| formula | symmetry | functional | remark | electronic thermal conductivity by Wiedemann Franz at 300 K [W/(m K)] | bulk over shear modulus | longitudinal sound speed [km/s] | transverse sound speed [km/s] | mean sound speed [km/s] | Debye temperature [K] | minimum lattice thermal conductivity [W/(m K)] |
|---|---|---|---|---|---|---|---|---|---|---|
| SnGaLa₂ | #38 | r²SCAN | metallic, and in good metals electrons carry most of the heat | 7.6 | 1.62 | 4.04 | 2.35 | 2.61 | 249 | 0.50 |